Simulation summary

## B2 MnPd (space group Pm-3m), +3% (110) biaxial strain
PW91+SOC results
average DOS within approximately ±0.4 eV of the Fermi level: 0.582 states/eV per atom
largest local magnetic moment (spin contribution): 3.862 μB
measured: unstrained MnPd (P4/mmm): ordered moment = 4.4 μB (for Mn, neutron diffraction)

## Sn2CuAu (space group P3m1)
r²SCAN+D3(BJ) results
average DOS within approximately ±0.4 eV of the Fermi level: 0.315 states/eV per atom

## Nb2TaN3 (space group P2_1/m), uniaxial [001] strain of -2%
r2SCAN results
average DOS within approximately ±0.4 eV of the Fermi level: 0.396 states/eV per atom
elastic strain energy: 0.820 meV per atom
uniaxial stress (tension positive): -1.047 GPa

## CuZnO2 (space group P3m1), +3.38% shear strain between [1-100] and [0001]
PBEsol results
average DOS within approximately ±0.4 eV of the Fermi level: 0.696 states/eV per atom
elastic strain energy: 0.891 meV per atom
σ_shear: 0.740 GPa

## TiTa8AlC6 (space group P-6m2), -3% uniaxial strain along [11-20]
PW91 results
remark: doubtful: the cells may differ in a second way, such as a distortion that only some of them made, so their differences needn't come from the stated change
average DOS within approximately ±0.4 eV of the Fermi level: 0.418 states/eV per atom
spin polarization around the Fermi energy: 5.48 %
largest local magnetic moment (spin contribution): 0.515 μB

## TiNb2TaO8 (space group Pm), +0.8% biaxial strain in the (010) plane
r2SCAN results
average DOS within approximately ±0.4 eV of the Fermi level: 0.466 states/eV per atom
elastic strain energy: 1.506 meV per atom
mean biaxial stress (tension positive): 2.986 GPa

## Pb2Cd3ZnSe6 (space group P4/mmm), at 1 GPa
PBEsol results
average DOS within approximately ±0.4 eV of the Fermi level: 0.193 states/eV per atom

## FeCo3 (space group P4/mmm)
r2SCAN results
remark: not the ground state
average DOS within approximately ±0.4 eV of the Fermi level: 0.990 states/eV per atom
spin polarization around the Fermi energy: -34.00 %
largest local magnetic moment (spin contribution): 2.949 μB

## Ti3C2Si MAX phase, -1.5% (0001) biaxial strain
PBE results
average DOS within approximately ±0.4 eV of the Fermi level: 0.314 states/eV per atom
elastic strain energy: 7.094 meV per atom
mean biaxial stress (tension positive): -6.269 GPa

## Zn2Co6Mn3Sb (space group P-3m1)
PBE results
remark: doubtful
average DOS within approximately ±0.4 eV of the Fermi level: 0.731 states/eV per atom

## NiMo3 (space group R-3m)
PBE results
average DOS within approximately ±0.4 eV of the Fermi level: 1.349 states/eV per atom

## ordered W0.5Mo1.5N (space group Pmm2)
r2SCAN results
average DOS within approximately ±0.4 eV of the Fermi level: 0.598 states/eV per atom

## NbMoCN (space group P3m1), P3m1 order with 25% unlike pairs
PBEsol results
average DOS within approximately ±0.4 eV of the Fermi level: 0.368 states/eV per atom

## ordered Hf0.25Zr0.25Ti0.5GeSi (space group C2), uniaxial [100] strain of +1.2%
PBEsol results
average DOS within approximately ±0.4 eV of the Fermi level: 0.353 states/eV per atom
elastic strain energy: 2.045 meV per atom
uniaxial stress (tension positive): 3.926 GPa

## TiSSe (space group P-6m2)
r²SCAN+rVV10 results
average DOS within approximately ±0.4 eV of the Fermi level: 0.243 states/eV per atom

## AuSbAsBr (space group P3m1), pressure: 2 GPa
rSCAN results
average DOS within approximately ±0.4 eV of the Fermi level: 0.430 states/eV per atom

## Si8Ge3C3Sn2 (space group P3m1), +1% uniaxial strain along [0001]
PBE results
average DOS within approximately ±0.4 eV of the Fermi level: 0.219 states/eV per atom
elastic strain energy: 1.070 meV per atom
uniaxial stress (tension positive): 1.632 GPa

## α-Ta5Si3
rSCAN results
average DOS within approximately ±0.4 eV of the Fermi level: 0.342 states/eV per atom

## Ti6TaZrSi8 (space group Pmm2), pressure: 12 GPa
RPBE results
average DOS within approximately ±0.4 eV of the Fermi level: 0.551 states/eV per atom

## Li3LaBa2O7 (space group Pmmm)
vdW-DF2 results
remark: doubtful
average DOS within approximately ±0.4 eV of the Fermi level: 0.948 states/eV per atom

## Hf2TiNbN4 (space group Pmn21), -1% biaxial strain in the (001) plane
rSCAN results
average DOS within approximately ±0.4 eV of the Fermi level: 0.333 states/eV per atom
elastic strain energy: 4.691 meV per atom
mean biaxial stress (tension positive): -6.740 GPa

## Fe2Sc3Si3 (space group Cmcm), shear strain of +1.12% between the [100] and [010] directions
LDA results
average DOS within approximately ±0.4 eV of the Fermi level: 0.643 states/eV per atom
elastic strain energy: 0.609 meV per atom
σ_shear: 1.172 GPa

## BiGa (space group P4/nmm)
LDA results
remark: doubtful
average DOS within approximately ±0.4 eV of the Fermi level: 0.361 states/eV per atom

## Bi5Zr4P3 (space group Pm)
LDA results
average DOS within approximately ±0.4 eV of the Fermi level: 0.497 states/eV per atom

## CuMnSb (space group I-4m2), +2% biaxial strain in the (001) plane, other dimensions held
PBE results
average DOS within approximately ±0.4 eV of the Fermi level: 0.366 states/eV per atom
largest local magnetic moment (spin contribution): 3.998 μB
elastic strain energy: 7.044 meV per atom
mean biaxial stress (tension positive): 3.062 GPa
measured: unstrained CuMnSb (cubic, F-43m): ordered moment = 3.9 μB (for Mn, 4.2 K)

## Co9MoTa2 (space group R3m), +0.8% (0001) biaxial strain
revPBE results
average DOS within approximately ±0.4 eV of the Fermi level: 0.963 states/eV per atom

## NbW2TiO8 (space group P2/m), +3% (010) biaxial strain
r2SCAN results
average DOS within approximately ±0.4 eV of the Fermi level: 0.453 states/eV per atom

## TaZrAlC3 (space group C2/c)
PBE results
average DOS within approximately ±0.4 eV of the Fermi level: 0.201 states/eV per atom
energy relative to the Imm2 ordering: 6.894 meV per atom

## VNbO4 (space group Pmn2_1), uniaxial [010] strain of +1.5%
PBEsol results
average DOS within approximately ±0.4 eV of the Fermi level: 0.441 states/eV per atom
spin polarization around the Fermi energy: 64.70 %
largest local magnetic moment (spin contribution): 1.595 μB
elastic strain energy: 0.972 meV per atom
uniaxial stress (tension positive): 2.001 GPa

## cubic perovskite FeBaO3, in the ferromagnetic phase
WC results
average DOS within approximately ±0.4 eV of the Fermi level: 0.269 states/eV per atom
spin polarization around the Fermi energy: -19.54 %
largest local magnetic moment (spin contribution): 2.882 μB

## Fe4Ir4La3B6 (space group Fmm2)
PBEsol results
average DOS within approximately ±0.4 eV of the Fermi level: 0.527 states/eV per atom
spin polarization around the Fermi energy: -28.64 %
largest local magnetic moment (spin contribution): 0.848 μB

## Pt2Si (space group Pnma)
PBEsol results
average DOS within approximately ±0.4 eV of the Fermi level: 0.165 states/eV per atom